{"compound": "Ga_i point defect near the interface of a-HfO₂ on a-In₃GaZn₂O₈", "system": "3.5 Å into the amorphous HfO2 from interface 1, bonded to 5 O at charge +3, bonded to 1 Hf + 3 O at charge +1", "method": "DFT-HSE06", "remark": "one site in one model; one charge is only metastable; not converged with the cell's size; this method missed its lab check", "transition level above valence band of amorphous In3GaZn2O8 (+3/+2) [eV]": 3.40, "transition level below conduction band of amorphous In3GaZn2O8 (+3/+2) [eV]": -1.13, "transition level above valence band of amorphous HfO2 (+3/+2) [eV]": 3.85, "transition level below conduction band of amorphous HfO2 (+3/+2) [eV]": 1.71, "transition level above valence band of amorphous In3GaZn2O8 (+3/+1) [eV]": 2.84, "transition level below conduction band of amorphous In3GaZn2O8 (+3/+1) [eV]": -0.57}
{"compound": "N on O's site near the interface of amorphous Al2O3 on amorphous In3GaZn2O8", "system": "2.4 Å into the amorphous In3GaZn2O8 from interface 1, at a site bonded to 2 Ga + 1 Zn", "method": "HISS", "remark": "one site in one model; a metastable level in HSE06; the glass itself may hold the carrier; includes a wider rearrangement of the stack; not converged with the cell's size; the same calculation in HSE06 missed its lab check", "transition level above valence band of amorphous In3GaZn2O8 (+4/+3) [eV]": 2.62, "transition level above valence band of amorphous In3GaZn2O8 (+2/+1) [eV]": 2.67}